am-In₂O₃, O atom (of those within 4 Å) whose 1s level changes most at an O vacancy (charge 0) / r²SCAN with a full core hole (remark: such values missed their lab check; a learned potential made the glass; most sites may ionize in a larger cell; some sites aren't minima in HSE06; some sites include a lasting rearrangement of the glass) / shift in the centre of gravity of the O K-edge absorption with respect to the same atom in the absence of the defect, mean across 12 sites -0.01 eV / change in centroid energy of an atom's O K-edge absorption on introducing the defect, lowest of 12 sites -0.37 eV / O K-edge XANES centroid shift vs. the same atom without the defect (max of 12 sites) 0.45 eV / 1σ(ΔE_centroid) for O K-edge absorption over 12 sites 0.23 eV / shift of the centroid of the O K-edge absorption (relative to the same atom without the defect, mean over the 5 sites where it's bonded to 3 In) -0.05 eV / shift of the centroid of the O K-edge absorption (relative to the same atom without the defect, mean over the 7 sites where it's bonded to 4 In) 0.02 eV
(Al, H) co-doped rutile TiO₂ (1 Ti-site Al and 1 interstitial H in 8 f.u.), stress-free P1 structure, lowest-energy arrangement identified / HSE06 on r²SCAN+rVV10 geometries (remark: not checked against measurements) / calculated band gap E_g 3.72 eV
the aqueous cleavage of the Si-Si bond of Si(SiH3)(OH)2-SiH3 (a cluster model of silicon) by water (helped by NH3), 3 further explicit waters, etchant at 1 mol/L, associative path / ωB97M-V/SMD//B3LYP-D4 (remark: this method missed its lab check) / ΔG‡(25 °C, largest rise from reactants or any earlier minimum) 51.8 kJ mol⁻¹ / log10 of the per-bond transition state theory rate in s⁻¹ at 25 °C in 1 M etchant 3.7 / log10 k_Eyring (second order, per bond, k in L mol⁻¹ s⁻¹, dilute limit, 25 °C) 3.7
BC_ads on rhodium (111) / rev-vdW-DF2 / d(B_ads–Rh_surf), shortest 2.00 angstrom / d(C_ads–Rh_surf), shortest 1.93 angstrom / intra-adsorbate B–C bond length 1.53 angstrom